DFT results

At the r2SCAN-D4//ωB97X-D3(BJ) level, SrI(g) + e⁻ → Sr(g) + I⁻(g) (remark: not checked against measurements; the neutral has a lower form) shows a thermochemical threshold at 0 K of 0.23 eV.
At the r2SCAN-D4//ωB97X-D3(BJ) level, the gas-phase dissociative ionization e⁻ + SeMe(SiH3) → Se(SiH3)⁺ + CH3 + 2 e⁻ (remark: not checked against measurements) shows a thermochemical threshold at 0 K of 11.57 eV.
According to ωB97M-V//ωB97X-D3(BJ), dissociative electron capture by gaseous SO2I2 to give SOI2⁻ and atomic oxygen (remark: not checked against measurements) has a thermochemical threshold at 0 K of 1.15 eV.
At the B2GP-PLYP-D3(BJ)//ωB97X-D3(BJ) level, the process e⁻ + IrCl(CO) → IrCl⁻ + CO (DEA, gas phase) (remark: not checked against measurements; a ground state's spin is unsure) shows a thermochemical threshold at 0 K of 0.86 eV.
At the ωB97M-V//ωB97X-D3(BJ) level, the gas-phase ion-pair formation e⁻ + Sb(NMe2)2 → Sb(NMe2)⁺ + NMe2⁻ + e⁻ (remark: not checked against measurements) shows a thermochemical threshold at 0 K of 8.45 eV.
According to B2GP-PLYP-D3(BJ)//ωB97X-D3(BJ), ion-pair dissociation of gaseous WBr into W⁺ and Br⁻ by electron impact (remark: not checked against measurements; includes a large, rough spin-orbit shift) has a thermochemical threshold at 0 K of 8.04 eV.
At the PBE0-D3(BJ)//ωB97X-D3(BJ) level, the gas-phase electron-impact dissociative ionization CHCl2I + e⁻ → I⁺ + CHCl2 + 2e⁻ shows a thermochemical threshold at 0 K of 12.16 eV.
At the B2GP-PLYP-D3(BJ)//ωB97X-D3(BJ) level, the gas-phase dissociative ionization e⁻ + RhCl(PF3) → Rh(PF3)⁺ + Cl + 2 e⁻ (remark: not checked against measurements; a ground state's spin is unsure) shows a thermochemical threshold at 0 K of 10.95 eV.
At the r2SCAN-D4//ωB97X-D3(BJ) level, the gas-phase dissociative electron attachment e⁻ + Hf(vinyl)Cl3 → Hf(vinyl)Cl2⁻ + Cl (remark: not checked against measurements) shows a thermochemical threshold at 0 K of 3.98 eV.
According to ωB97M-V//ωB97X-D3(BJ), the gas-phase dissociative electron attachment e⁻ + Si(CH2SiMe3)(OMe)3 → Si(OMe)3 + CH2SiMe3⁻ (remark: not checked against measurements) has a thermochemical threshold at 0 K of 3.45 eV.
At the CCSD(T)//ωB97X-D3(BJ) level, the gas-phase dissociative electron attachment e⁻ + n-C4H10 → CH3CHCH2CH3 + H⁻ (parent molecule: butane) (remark: not checked against measurements) shows a thermochemical threshold at 0 K of 3.45 eV.
According to ωB97M-V//ωB97X-D3(BJ), the gas-phase dissociative electron attachment e⁻ + GeCl2(CO) → GeCl(CO)⁻ + Cl (remark: not checked against measurements) has a thermochemical threshold at 0 K of 2.39 eV.
According to B2GP-PLYP-D3(BJ)//ωB97X-D3(BJ), the gas-phase ion-pair formation e⁻ + 2-C5F8 → CF3CF2CCCF2⁺ + F⁻ + e⁻ (parent molecule: octafluoro-2-pentyne) (remark: not checked against measurements) has a thermochemical threshold at 0 K of 10.03 eV.
According to B2GP-PLYP-D3(BJ)//ωB97X-D3(BJ), the process e⁻ + ZrCl4(PH3) → ZrCl4⁻ + PH3 (DEA, gas phase) (remark: not checked against measurements) has a thermochemical threshold at 0 K of -1.01 eV.
At the B2GP-PLYP-D3(BJ)//ωB97X-D3(BJ) level, the gas-phase dissociative ionization e⁻ + AlMe2(SiMe3) → AlMe(SiMe3) + CH3⁺ + 2 e⁻ (remark: not checked against measurements) shows a thermochemical threshold at 0 K of 13.11 eV.
At the CCSD(T)//ωB97X-D3(BJ) level, the gas-phase dissociative ionization e⁻ + Co(O)H2 → Co(O)H⁺ (rearranged) + H + 2 e⁻ (remark: not checked against measurements; some of this molecule's thresholds have a large triples correction; spin-contaminated; a species has a lower, rearranged form; the neutral has a lower form) shows a thermochemical threshold at 0 K of 8.40 eV.
According to B2GP-PLYP-D3(BJ)//ωB97X-D3(BJ), the gas-phase dissociative ionization e⁻ + AlMeCl → AlCl⁺ + CH3 + 2 e⁻ (remark: not checked against measurements) has a thermochemical threshold at 0 K of 10.57 eV.
At the B2GP-PLYP-D3(BJ)//ωB97X-D3(BJ) level, the gas-phase dissociative ionization e⁻ + LaCl2(OMe) → LaCl(OMe)⁺ + Cl + 2 e⁻ (remark: not checked against measurements) shows a thermochemical threshold at 0 K of 10.59 eV.
According to B2GP-PLYP-D3(BJ)//ωB97X-D3(BJ), the gas-phase ion-pair formation e⁻ + Ta(NEt)H3 → Ta(NEt)H2⁺ + H⁻ + e⁻ (remark: not checked against measurements) has a thermochemical threshold at 0 K of 9.76 eV.
At the B2GP-PLYP-D3(BJ)//ωB97X-D3(BJ) level, the gas-phase dissociative ionization e⁻ + Ta(OEt) → Ta⁺ + OEt + 2 e⁻ (remark: not checked against measurements; spin-contaminated; an atom's spin-orbit lowering may be too small; a structure keeps a stray imaginary mode) shows a thermochemical threshold at 0 K of 11.99 eV.
According to ωB97M-V//ωB97X-D3(BJ), dissociative electron ionisation of an isolated SiH2(SH) molecule into SiH2⁺, neutral SH and 2 outgoing electrons (remark: not checked against measurements) has a thermochemical threshold at 0 K of 11.79 eV.
At the PBE0-D3(BJ)//ωB97X-D3(BJ) level, the gas-phase dissociative electron attachment e⁻ + In(allyl)Me → In(allyl)⁻ + CH3 (remark: not checked against measurements) shows a thermochemical threshold at 0 K of 0.58 eV.
At the PBE0-D3(BJ)//ωB97X-D3(BJ) level, the gas-phase dissociative ionization e⁻ + MeCN → CN⁺ + CH3 + 2 e⁻ (parent molecule: acetonitrile) shows a thermochemical threshold at 0 K of 19.31 eV.
According to ωB97M-V//ωB97X-D3(BJ), the gas-phase ion-pair formation e⁻ + TaCl3Br → TaCl2Br⁺ + Cl⁻ + e⁻ (remark: not checked against measurements) has a thermochemical threshold at 0 K of 8.32 eV.